Simulation summary

## amorphous InGaZnO4 of low density (5.53 g/cm³), Ga atom (neighbours O at 1.81, 1.82 and 1.83 Å; nearest metal Ga at 2.64 Å; 2.44 Å from the defect) at an O vacancy holding one H (charge 0; as H on metal; the missing O was bonded to 1 In and 2 Ga; nearest metals Ga at 1.6 Å, In at 2.1 Å, Ga at 2.4 Å, In at 3.5 Å and Zn at 3.5 Å)
HSE06 on r²SCAN geometries results
remark: not checked against measurements; a learned potential made the glass; this method's Ga and In couplings were 30 to 70% too small in two measured radicals; the isotropic part lacks core polarization; this form is never the stable one in HSE06
⁶⁹Ga isotropic HFC constant: 414 MHz
⁶⁹Ga principal hyperfine coupling (smallest in magnitude): 363 MHz
⁶⁹Ga hyperfine coupling A$_{yy}$ (intermediate-magnitude principal value): 368 MHz
⁶⁹Ga hyperfine principal value (largest in magnitude): 511 MHz

## amorphous Ga2O3, Ga atom (neighbours O at 1.85, 1.89, 1.95 and 2.32 Å; nearest metal Ga at 2.89 Å; 2.04 Å from the defect) with the most spin in its sphere at an O vacancy holding one H (charge 0; as H on metal; the missing O was bonded to 3 Ga; nearest metals Ga at 1.6 Å, Ga at 2.0 Å, Ga at 2.1 Å, Ga at 3.3 Å and Ga at 3.4 Å)
r2SCAN results
remark: not checked against measurements; a learned potential made the glass; this method's Ga and In couplings were 30 to 70% too small in two measured radicals; the isotropic part lacks core polarization; this form is never the stable one in HSE06
⁶⁹Ga isotropic HFC constant: 1823 MHz
⁶⁹Ga principal hyperfine coupling (smallest in magnitude): 1766 MHz
⁶⁹Ga hyperfine coupling A$_{yy}$ (intermediate-magnitude principal value): 1770 MHz
⁶⁹Ga hyperfine principal value (largest in magnitude): 1932 MHz